Simulation summary

An O atom (bonded to 2 In, 1 Ga and 1 Zn; 2.60 Å from the defect) at an O vacancy (charge +2; the missing O was bonded to 1 In, 1 Ga and 1 Zn; nearest metals Ga at 2.1 Å, Zn at 2.1 Å, In at 2.3 Å, In at 3.7 Å and In at 3.8 Å) in amorphous 2:1:1 indium-gallium-zinc oxide was studied in r2SCAN (remark: such values missed their lab check; a learned potential made the glass), where its quadrupole coupling C_Q of ¹⁷O equals 3.75 MHz and its field-gradient asymmetry η equals 0.86.

Within PBEsol, an isolated Ru adatom on Ru(0001) with in-surface Sn at a concentration of 1/4 ML (remark: the same calculation in r2SCAN+rVV10 missed its lab check on metal adatoms; functionals disagree on its spin; the added element's arrangement is assumed) is found to have an adsorption energy from the free atom (negative if bound) of -5.775 eV.

B(Si)–Pt(Si) in Si (charge +1, C3v symmetry, local vibrational mode: the only one, 2-fold degenerate) was studied in PBEsol at r²SCAN's lattice, where its harmonic wavenumber (64-site cell, one k-point) equals 605 cm-1.

Within r²SCAN on rescaled PBEsol geometries, decohesion at a (0001) layer of gallium atoms substituting for cobalt in Co (P63/mmc) (4.78 Ga per nm² or 1 per 4 primitive cells of the plane, neutral cell, cut between atomic planes 1.98 Å apart) (remark: not checked against measurements) is found to have a change in the rigid work of separation per Ga atom (from the pure crystal's) of -0.89 eV, a peak traction (in rigid separation, estimated at PBEsol's peak opening) of 29.9 GPa and a relative change in the peak traction (from the pure crystal's, estimated at PBEsol's peak opening) of -13.9 %.